Computed values

According to DFT (PBEsol), CaTe (P63/mmc, hexagonal) has a calculated smallest direct gap of 2.341 eV.
At the DFT (PBE) level, ScTaFe2 (Fm-3m, cubic) (with the lattice vectors of TiTaFe2) shows a net moment of 0.00 μB per atom.
At the DFT (PBEsol) level, ordered ZnS0.5Se0.5 (R3m, rhombohedral) (uniaxial [0001] strain of +1.2%) shows a mean transverse strain of -0.297 %.
As measured, unstrained GaP (F-43m) has a hole mass of 0.5 m_e (mean value). At the DFT (PBEsol) level, wurtzite GaP (P63mc, hexagonal) (under biaxial strain of +1.5% in the (0001) plane, other dimensions fixed) shows a hole mass (harmonic mean over directions) of 0.245 m_e, an energy relative to the unstrained cell of 5.852 meV/atom and a mean in-plane stress, positive in tension of 3.007 GPa.
At the SevenNet-l3i5 (machine-learned potential) level, Pb2Ti2N3F3 (Pmmm, orthorhombic) shows a lowest optical phonon at the zone centre (negative if imaginary) of -187.2 cm⁻¹.
According to PBE+U, Na2GdAgI6 (R3, rhombohedral) has a lattice constant a of 7.907 Å and a lattice constant c of 21.44 Å.
At the DFT (r2SCAN) level, Sc6In2CN (Fm-3m) shows a volume of 18.2 Å³ per atom.
At the MACE-MPA-0 (machine-learned potential) level, TaWN2 (Imm2) (+4.5% shear strain between [100] and [001]) shows an energy relative to the unstrained cell of 9.201 meV/atom and a shear stress of 6.424 GPa.
At the DFT (PBE) level, Be2ScN2Cl (P-6m2, hexagonal) shows a lattice constant a of 3.002 Å, a lattice constant c of 8.191 Å, a density of 3.284 g/cm³ and a mean distance to the nearest neighbour of 1.947 Å.
According to PET-MAD-S 1.6 (machine-learned potential), CsTlCl2 (P-3m1, trigonal) has an elastic constant C44 of 10.76 GPa, a Poisson's ratio (Hill average) of 0.331, a longitudinal speed of sound in a polycrystal of 2.405 km/s, a transverse speed of sound in a polycrystal of 1.208 km/s and an elastic Debye temperature of 120.4 K.
According to DFT (LDA), InGa2Sb2Bi (P3m1, trigonal) (remark: doubtful) has a density of states within about 0.2 eV of the Fermi level of 0.046 states/eV per atom.
At the DFT (PBEsol) level, YScN2 (P3m1, trigonal) shows a lattice constant a of 3.303 Å, a lattice constant c of 16.17 Å, a density of 5.279 g/cm³ and a mean distance to the nearest neighbour of 2.320 Å.
At the DFT (PBEsol) level, Pd3AuSn2 (P-3m1) (-1% uniaxial strain along [1-100]) shows a density of states within about 0.2 eV of the Fermi level of 0.347 states/eV per atom, an energy relative to the unstrained cell of 0.415 meV/atom and a uniaxial stress, positive in tension of -0.860 GPa.
Experiment gives unstrained AlPO4 (phase not stated) an optical gap of 8.1 eV. According to PBE0@PBE, berlinite (AlPO4) (P3121) (+3% uniaxial strain along [11-20]) has a calculated band gap of 8.29 eV.
According to DFT (LDA), MoNbVSi6 (P2, monoclinic) (remark: doubtful: the k-mesh, or the interpolation on it, may be too coarse) has a density of states within about 0.2 eV of the Fermi level of 0.405 states/eV per atom.
According to DFT (PBEsol), Laves phase CsBi2 has an energy of formation of -0.33 eV per atom.